Simulation summary

Calculations on the (001) surface of Ti2W2C3 (C2/m) (15.4 Å film) with SOGGA yield a density of states within about 0.2 eV of the Fermi energy of 0.457 states/eV per atom. Calculations on a (101)-cut slab of CoIn$_{2}$ (roughly 8 Å in thickness, outermost Co sites occupied by Ni) with vdW-DF2 (remark: doubtful) yield a density of states within about 0.2 eV of the Fermi energy of 0.717 states/eV per atom. Calculations on Al$_{2}$In$_{3}$P$_{5}$ (C2/m) with DFT-r2SCAN yield a density of states within about 0.2 eV of the Fermi energy of 0.403 states/eV per atom, a G$_{H}$ of 45.93 GPa, a VRH Young's modulus of 118.1 GPa, a polycrystalline Poisson's ratio ν (Hill average) of 0.285, a speed of sound (longitudinal, polycrystalline) of 5.606 km/s and an isotropic aggregate V$_{S}$ of 3.072 km/s. With DFT-PBEsol, we obtain for the (100) facet of KMnTe$_{2}$ (I-4m2) (6.4 Å thick film) a density of states within about 0.2 eV of the Fermi energy of 0.409 states/eV per atom and a maximum spin magnetic moment on a single atom of 4.197 Bohr magnetons. With DFT-HSE06, we obtain for the (110) facet of Al$_{3}$NiRh$_{2}$ (P4/mmm) (8.4 Å thick film) a density of states within about 0.2 eV of the Fermi energy of 0.308 states/eV per atom. Calculations on the (10-10) surface of NiAs-type NbS (P63/mmc) (14.1 Å film) with HSE12s yield a density of states within about 0.2 eV of the Fermi energy of 0.503 states/eV per atom. With DFT-PBEsol, we obtain for the (100) surface of Pt4In (I4/m) (9.4 Å film) a density of states within about 0.2 eV of the Fermi energy of 0.911 states/eV per atom. With MS-PBEl, we obtain for the (001) facet of CuTe$_{8}$V$_{4}$ (F-43m) (16.1 Å thick film) a density of states within about 0.2 eV of the Fermi energy of 0.421 states/eV per atom, a spin polarization near E$_{F}$ of 9.92 % and a maximum spin magnetic moment on a single atom of 1.874 Bohr magnetons. With DFT-HSE06, we obtain for the (010) facet of C$_{6}$Nb$_{2}$Sc$_{3}$Ta (C2/m) (9.5 Å thick film) a density of states within about 0.2 eV of the Fermi energy of 0.104 states/eV per atom. Calculations on rutile IrO$_{2}$ with r²SCAN+D3(BJ) yield a density of states within about 0.2 eV of the Fermi energy of 0.473 states/eV per atom. Calculations on the (110) facet of Al$_{2}$IrRh (Fm-3m) (10.5 Å thick film) with r²SCAN+SOC yield a density of states within about 0.2 eV of the Fermi energy of 0.384 states/eV per atom. Calculations on the (001) facet of Ag$_{8}$Cu (P-1) (6.1 Å thick film) with DFT-HSE06 yield a density of states within about 0.2 eV of the Fermi energy of 0.271 states/eV per atom. With DFT (LDA), we obtain for AgPRuSr (P4/nmm) a density of states within about 0.2 eV of the Fermi energy of 0.482 states/eV per atom. Calculations on the (010) facet of IrNi$_{5}$Zn$_{6}$ (Cmmm) (18.3 Å thick film) with DFT-HSE06 yield a density of states within about 0.2 eV of the Fermi energy of 0.295 states/eV per atom. Calculations on the (10-10) facet of In$_{3}$Sb$_{2}$ (P-3m1) (12.7 Å thick film) with r²SCAN+SOC (remark: doubtful) yield a density of states within about 0.2 eV of the Fermi energy of 0.332 states/eV per atom. With DFT-PBEsol, we obtain for the (110) facet of NbTi (P4/nmm) (6.9 Å thick film) a density of states within about 0.2 eV of the Fermi energy of 1.644 states/eV per atom.